| Compound | Space group | Case | Functional | Remark | Result |
|---|---|---|---|---|---|
| TiSi2 | Fddd, no. 70 | Br bound to the Ti vacancy, 4 Ti and 10 Si around Br, one Si hop giving V_Si + Si_Ti, vacancy E_f included, Br uptake from HBr with H2 evolution, removed Ti relative to its elemental phase | PBEsol on rescaled r2SCAN geometries | not checked against measurements | energy of solution ΔE_sol (ZPE not included) 5.61 eV; solution energy E_sol with r²SCAN ZPE 5.62 eV |
| WSi2 | I4/mmm, no. 139 | Ni dopant on a W site | RPBE on r2SCAN geometries | not checked against measurements; may not be converged with the cell's size | solution energy of Ni relative to bulk Ni and bulk W 1.60 eV |
| TaN | P-6m2, no. 187 | Cu dopant on a Ta site, chemical potentials bounded by the elemental phases or spontaneous vacancy formation, competing compounds not considered | RPBE on r2SCAN geometries | not checked against measurements | heat of solution of bulk copper at the Ta-rich limit 3.72 eV; heat of solution of bulk copper at the N-rich limit 1.83 eV |
| Ru | P63/mmc | Cl trapped at a vacancy, Cl next to 9 Ru, including the vacancy's formation, Cl taken from HCl with release of H2 | RPBE on rescaled r2SCAN geometries | not checked against measurements | energy of solution ΔE_sol (ZPE not included) 4.75 eV; solution energy E_sol with r²SCAN ZPE 4.74 eV |
| TiN | Fm-3m, no. 225 | Si dopant on a N site, chemical potentials bounded by the elemental phases or spontaneous vacancy formation, competing compounds not considered | RPBE on r2SCAN geometries | not checked against measurements | heat of solution of bulk silicon at the Ti-rich limit 3.86 eV; heat of solution of bulk silicon at the N-rich limit 5.63 eV |
| a-Sc2O3 | - | one H2O molecule, guest in the most stable position of one cell, its centre 2.3 Å from the nearest atom of the empty glass, nearest guest–host pair H–O at 1.46 Å | PBE0-D3(BJ) on r2SCAN+rVV10 geometries | not checked against measurements; a learned potential made the glass; for the intact gas, which may also react with the glass | insertion energy (from the gas phase, negative when bound) -0.70 eV |
| Re | P63/mmc, no. 194 | Al on a lattice site | PBEsol on r2SCAN geometries | not checked against measurements | solution energy of Al relative to bulk Al 0.03 eV |
| Ta2N | P-31m, no. 162 | Ag dopant on a Ta site, chemical potentials bounded by the elemental phases or spontaneous vacancy formation, competing compounds not considered | RPBE on r2SCAN geometries | not checked against measurements | heat of solution of bulk silver at the Ta-rich limit 3.19 eV; heat of solution of bulk silver at the N-rich limit 2.02 eV |
| amorphous SiO2 with one added Cd atom | - | net charge +2, Fermi energy at midgap, cell average over ground-state sites | r2SCAN meta-GGA | not checked against measurements; a learned potential made the glass | solution energy relative to bulk Cd 3.01 eV; insertion energy relative to an isolated Cd atom 1.94 eV |
| NiAl | Pm-3m, no. 221 | Ag dopant on an Al site, chemical potentials bounded by the elemental phases or spontaneous vacancy formation, competing compounds not considered | r2SCAN meta-GGA | not checked against measurements | heat of solution of bulk silver at the Ni-rich limit 0.61 eV; heat of solution of bulk silver at the Al-rich limit 1.67 eV |
| amorphous Si2N2O with one added Sb atom | - | net charge +2, Fermi energy at midgap, cell average over ground-state sites | DD-PBE0 on r2SCAN geometries | not checked against measurements; a learned potential made the glass; the guest binds to a flaw of the glass in some cells | insertion energy relative to an isolated Sb atom 1.41 eV |
| Ni2Si | Pnma, no. 62 | C bound to the Si vacancy, vacancy creation plus C insertion beside 6 Ni, CH4 dissociating to supply C and give off H2, removed Si at the pure element's chemical potential | r2SCAN meta-GGA | not checked against measurements | energy of solution ΔE_sol (ZPE not included) 4.81 eV; ZPE-corrected solution energy 4.22 eV |